Calculated properties

## trigonal GaAlBAs3 (space group P3m1, #156), at 7.5 GPa
PET-OMat-S (machine-learned potential) results
isotropic average of the lattice thermal conductivity tensor at 300 K: 21.27 W/m·K
lattice contribution to the thermal conductivity normal to the c axis at 300 K: 25.40 W/m·K
c-axis phonon thermal conductivity κ_ph at T = 300 K: 12.99 W/m·K
isotropic average of the lattice thermal conductivity tensor at 300 K in the absence of isotopic disorder: 21.55 W/m·K